First-principles data

crystal  symmetry  system  functional  remark  workfunction [eV]
Ni$_4$AgAl$_5$ (110) surface  P4/mmm, #123  4.1 Å film  HSE03  -  4.71
BaPdP (11$\bar{2}$0) surface  P6$_3$/mmc, #194  4.2 Å film  HSE06  -  2.76
MgScAu2Si2  P-6m2  (11-20) surface, 6.3 Å film  PBEsol  -  4.33
WTi2VC4  -  (11-20) film, about 8 Å thick, with Hf for the outermost Ti  SOGGA  -  3.81
TiPtAu  P4/nmm  (001) surface, 8.5 Å film  r2SCAN+rVV10  -  5.13
Mg$_4$AuZn$_3$ (10$\bar{1}$0) surface  R$\bar{3}$m, #166  5.3 Å film  LDA  -  4.02
Ba$_4$Rh$_2$AuZn (11$\bar{2}$0) surface  P$\bar{6}$m2, #187  9.0 Å film  PBEsol  -  2.66
Mg4Ag5Sn  P4/mmm  (110) surface, 9.6 Å film  r2SCAN+D3(BJ)-ATM  -  4.11
NbPd$_2$  -  (110) film, about 9 Å thick, with Hf for the outermost Nb  HSE12s  -  4.16
MgLaPd$_2$Al (100) surface  P4/nmm, #129  8.5 Å film  r2SCAN+rVV10  -  3.69
ZrNi$_2$Sn (10$\bar{1}$0) surface  P6$_3$/mmc, #194  11.0 Å film  LDA  -  3.93
Pt3TeS2Se3  -  As substituting for Se (site 3 of 3) in a sheet, 1 in 9  MGGAC  doubtful  5.71